DFT results

With rev-vdW-DF2, we obtain for neutral antisite Cu on the Pd sublattice in Pd₄Cu₅ (Immm) (27-atom host supercell, Cu-rich regime) (remark: doubtful: it includes the strain energy of another functional's geometry) a defect formation energy of -0.27 eV.
Calculations on a neutral missing Cu atom (6-fold site) in ScCu₉Al₂ (C2/m) (relative to the pure elements, supercell of 36 atoms) with DFT (PBEsol) yield a defect formation energy of 0.41 eV.
Calculations on a neutral missing Se atom (next to 2 Cd, 1 Mg and 1 Zn) in MgCdZnSe₃ (Cm) (relative to the pure elements, supercell of 36 atoms) with AM05 (remark: doubtful: it includes the strain energy of another functional's geometry) yield a defect formation energy of 2.87 eV.
Calculations on a neutral V vacancy (site 1 of 5) in V12Al3Sn (Pmmm) (32-atom cell, from the pure elements) with DFT (PBEsol) yield a defect formation energy of 2.46 eV.
Calculations on a neutral missing P atom in Ag₃MnP₂O₈ (P-1) (relative to the pure elements, supercell of 42 atoms) with DFT (PBEsol) (remark: doubtful: the cell isn't fully relaxed) yield a defect formation energy of 8.77 eV.
Calculations on a neutral missing Cd atom in Pb₂CdS₃ (Immm) (relative to the pure elements, supercell of 30 atoms) with HSE06 hybrid DFT (remark: doubtful: it includes the strain energy of another functional's geometry) yield a defect formation energy of 2.72 eV.
Calculations on the neutral Li interstitial in CdZn₃Sn₂O₈ (R-3m) (relative to the pure elements, supercell of 28 atoms) with MS0 (remark: doubtful: it includes the strain energy of another functional's geometry) yield a defect formation energy of -0.64 eV.
With r2SCAN+rVV10, we obtain for neutral antisite In on the As sublattice (next to 1 Ga and 3 In) in In₃Ga₄P₄As₃ (R3m) (relative to the pure elements, supercell of 42 atoms) a defect formation energy of 2.42 eV.
With DFT (PBEsol), we obtain for a neutral missing Si atom (site 5 of 9) in WCo₄NiSi₉ (R3m) (relative to the pure elements, supercell of 45 atoms) a defect formation energy of 2.74 eV.
Calculations on a neutral Si vacancy in TaSi2 (P3212) (27-atom cell, Ta-rich) with DFT (PBEsol) yield a defect formation energy of 1.64 eV.
Calculations on a neutral missing Ni atom in CoFeNiO₄ (Imma) (relative to the pure elements, supercell of 28 atoms) with r2SCAN+rVV10 (remark: doubtful: it includes the strain energy of another functional's geometry) yield a defect formation energy of 2.79 eV.
With MACE-MPA-0 (machine-learned potential), we obtain for neutral antisite Ga on the Ru sublattice in TaRuCoGa (F-43m) (relative to the pure elements, supercell of 32 atoms) a defect formation energy of 1.66 eV.
Calculations on a neutral Pd-on-Si antisite in Mg2Pd3Si (R-3m) (24-atom cell, from the pure elements) with HSE06 hybrid DFT (remark: doubtful: it includes the strain energy of another functional's geometry) yield a defect formation energy of 1.79 eV.
Calculations on a neutral Ti vacancy in Ti2Co (I4/mcm) (24-atom cell, Co-rich) with HSE06 hybrid DFT (remark: doubtful: it includes the strain energy of another functional's geometry) yield a defect formation energy of 2.37 eV.
Calculations on a neutral missing Ti atom (14-fold site) in Ti₂Ru (P4/mmm) (24-atom host supercell, Ti-rich regime) with PET-OMat-S (machine-learned potential) yield a defect formation energy of 2.56 eV.
Calculations on a neutral Sc-on-Ir antisite in Sc2IrCo3 (R-3m) (24-atom cell, from the pure elements) with HSE06 hybrid DFT (remark: doubtful: it includes the strain energy of another functional's geometry) yield a defect formation energy of 2.31 eV.
Calculations on a neutral missing O atom (3-fold site) in SrAlVO₅ (C2/c) (relative to the pure elements, supercell of 32 atoms) with r2SCAN meta-GGA yield a defect formation energy of 4.19 eV.
Calculations on a neutral missing B atom in SrPd₃CuB (P6/mmm) (relative to the pure elements, supercell of 36 atoms) with BEEF-vdW (remark: doubtful: it includes the strain energy of another functional's geometry) yield a defect formation energy of 0.26 eV.
With r2SCAN+rVV10, we obtain for a neutral missing O atom (next to 3 Sn and 1 Zn) in Sn₂ZnO₃ (Pmmn) (relative to the pure elements, supercell of 24 atoms) a defect formation energy of 3.91 eV.
With DFT-LDA, we obtain for a neutral missing Al atom (next to 12 Al) in TiAl₇ (Fm-3m) (32-atom host supercell, Al-rich regime) (remark: doubtful: it includes the strain energy of another functional's geometry) a defect formation energy of 0.07 eV.
With mBEEF, we obtain for neutral antisite Al on the Sn sublattice in CdAl₂SnO₆ (R3) (relative to the pure elements, supercell of 40 atoms) (remark: doubtful: it includes the strain energy of another functional's geometry) a defect formation energy of -1.47 eV.
Calculations on a neutral H interstitial in HfGe5N8 (R-3m) (28-atom cell, from the pure elements) with HSE06 hybrid DFT (remark: doubtful: it includes the strain energy of another functional's geometry) yield a defect formation energy of 1.66 eV.
Calculations on a neutral missing In atom in Y₃AgIn₃Ge₂ (P31m) (relative to the pure elements, supercell of 27 atoms) with r2SCAN+rVV10 yield a defect formation energy of 0.94 eV.
With vdW-DF-cx, we obtain for a neutral Ga-on-Al antisite in Mg6GaAl (P4/mmm) (64-atom cell, from the pure elements) (remark: doubtful: it includes the strain energy of another functional's geometry) a defect formation energy of -0.35 eV.